Compound; Space group; Case; Theory; Remark; Surface energy [J/m2]
Ni2HfSi2(100); #139; 7.4 Å film; DFT-PBE; doubtful: it includes the strain energy of another functional's geometry; 2.2
CuPt-ordered AlInP2(11-20); -; 8.0 Å film; DFT-PBEsol; -; 0.8
PtS2(001); #58; 7.4 Å film; DFT-PBEsol; -; 0.2
D03 NiFe3(110); -; 6.0 Å film; PET-OMat-S (machine-learned potential); -; 2.2
NbTaSe3(010); #11; 3.4 Å film; PET-MAD-S 1.6 (machine-learned potential); -; 0.7
Ge2BiSbTe5(010); #8; 9.3 Å film; PET-OMat-S (machine-learned potential); -; 0.1
wurtzite ZnO(10-10); -; 11.2 Å film; DFT-PBE; doubtful: it includes the strain energy of another functional's geometry; 0.9
θ-TaN(11-20); #187; 10.2 Å film; MACE-MPA-0 (machine-learned potential); -; 2.7
Pb5S4Te(110); #87; 6.7 Å film; DFT-PBEsol; -; 0.4
Nb2CN(10-10); #166; 3.6 Å film; DFT-PBE; doubtful: it includes the strain energy of another functional's geometry; 2.2
corundum-type In2O3(0001); -; 4.8 Å film; SevenNet-0+D3(BJ) (machine-learned potential); -; 1.3
Ta2ZrC3(10-10); #164; 5.5 Å film; DFT-PBEsol; -; 4.0
AlInAsSb(11-20); #160; 7.8 Å film; DFT-PBEsol; -; 0.4
Al2VSc(110); #47; 9.1 Å film; MACE-MPA-0 (machine-learned potential); -; 1.2
CoPd; P63/mmc; (10-10) surface, 4.6 Å film; MEAM (force field); -; 1.8
CuBaO2(001); #63; 4.0 Å film; DFT-PBEsol; -; 0.7